DFT results

We ran DFT-r2SCAN on Ni on the Mo site in molybdenum disilicide [I4/mmm] (remark: not checked against measurements) and found that its formation energy relative to that of Ni's most stable site (extreme Mo-rich limit, where a native defect costs no energy) is 4.34 eV, its formation energy relative to that of Ni's most stable site (extreme Si-rich limit, where a native defect costs no energy) is 0.00 eV and its formation energy relative to that of Ni's most stable site (chemical potentials midway between their two extremes) is 0.00 eV.
We ran RPBE on Ni on the Si site in ruthenium monosilicide [Pm-3m] (remark: not checked against measurements; it's magnetic in only some functionals) and found that its formation energy relative to that of Ni's most stable site (extreme Ru-rich limit, where a native defect costs no energy) is 0.00 eV, its formation energy relative to that of Ni's most stable site (extreme Si-rich limit, where a native defect costs no energy) is 2.20 eV and its formation energy relative to that of Ni's most stable site (chemical potentials midway between their two extremes) is 0.96 eV.
When Ni on the Al site in CuAl [C2/m] (Al 2d site, unit cell with β = 125°) is calculated with DFT-r2SCAN (remark: not checked against measurements), the formation energy relative to that of Ni's most stable site (extreme Cu-rich limit, where a native defect costs no energy) is 0.71 eV, the formation energy relative to that of Ni's most stable site (extreme Al-rich limit, where a native defect costs no energy) is 1.61 eV and the formation energy relative to that of Ni's most stable site (chemical potentials midway between their two extremes) is 1.16 eV.